First-principles data

NaSbV4O12 in P-1 by DFT (r2SCAN) (remark: doubtful: it includes the strain energy of another functional's geometry) => ΔHf -2.36 eV per atom
AuAg2Sn4 in C2/m by PET-OMat-S (machine-learned potential) => ΔHf -0.06 eV per atom
Ni3PdFeCo3 in P4mm by SevenNet-l3i5 (machine-learned potential) => ΔHf 0.05 eV per atom
Mo5TaTi in Fmm2 by MACE-MPA-0 (machine-learned potential) => ΔHf -0.06 eV per atom
TiRhAgSn in F-43m by DFT (PBEsol) => ΔHf -0.36 eV per atom
Pt2CoFe3 in C2/m by DFT (r2SCAN) => ΔHf -0.23 eV per atom
AgBaSb in P-6m2 by PET-MAD-S 1.6 (machine-learned potential) => ΔHf -0.93 eV per atom
PtIrRu4W2 in P1 by hybrid DFT (HSE06) (remark: doubtful: it includes the strain energy of another functional's geometry) => ΔHf -0.32 eV per atom
HgNi6Mn in P4/mmm by DFT-LDA => ΔHf 0.07 eV per atom
Li7Pt in Fm-3m by DFT (PBEsol) => ΔHf -0.14 eV per atom
Pt3Pb3Se5Te in P3m1 by hybrid DFT (HSE06) (remark: doubtful: it includes the strain energy of another functional's geometry) => ΔHf -0.28 eV per atom
Sn2TeSe6 in P-31m by LAK (remark: doubtful: it includes the strain energy of another functional's geometry) => ΔHf -0.17 eV per atom
Ti3NbSi2 in Cmme by OFR2 (remark: doubtful: it includes the strain energy of another functional's geometry) => ΔHf -0.67 eV per atom
Ga6InN2As5 in Cm by PET-OMat-S (machine-learned potential) => ΔHf -0.15 eV per atom
H5NCl2 in Imm2 by PBEsol+D3 => ΔHf -0.90 eV per atom
NiCo3Ge4 in C2/m by BEEF-vdW (remark: doubtful: it includes the strain energy of another functional's geometry) => ΔHf -0.15 eV per atom
Bi2Ti2MgHf in I4mm by vdW-DF-C09 => ΔHf -0.15 eV per atom
Pb2ZnCa4 in R-3m by hybrid DFT (HSE06) => ΔHf -0.53 eV per atom
KBrCl6 in C2/m by BEEF-vdW (remark: doubtful: it includes the strain energy of another functional's geometry) => ΔHf -0.63 eV per atom
Zr3CN2 in P63/mmc by LAK (remark: doubtful: it includes the strain energy of another functional's geometry) => ΔHf -1.45 eV per atom
Co4TaSc3 in P4/mmm by SevenNet-0 (machine-learned potential) => ΔHf -0.39 eV per atom
AlNiLa in P-6m2 by MS-PBEl => ΔHf -0.35 eV per atom
Fe2Ru9Cu in P4/mmm by PET-OMat-S (machine-learned potential) => ΔHf 0.21 eV per atom
Mn3Mg3Se2Te4 in P3m1 by DFT (PBEsol) => ΔHf -0.46 eV per atom